Formula; Space group; Functional; Remark; net magnetic moment μ [μB per atom]
CaRe2O8; P-3; r2SCAN0; -; 0.00
Cu2CdSiP4; No. 7; r2SCAN meta-GGA; -; 0.00
AgPb2IO6; Pa-3; r2SCAN+U; -; 0.00
IrTe3; No. 204; r2SCAN+rVV10; -; 0.00
Cu3Al13O26H10; No. 166; r2SCAN meta-GGA; -; 0.00
LiAlB4; No. 191; r2SCAN meta-GGA; -; 0.00
MoO(SO4); P4/n; r2SCAN+U; the magnetic order is undecided; 0.00
Pt4InBiTe2; No. 187; r2SCAN meta-GGA; -; 0.00